Formula	Symmetry	Case	Method	Remark	Hole eff. mass (directional harmonic avg.) [mₑ]
zirconium tin oxide (ZrSn3O8)	P2	in the unit cell of Sn3GeO8	PBE	doubtful	2.990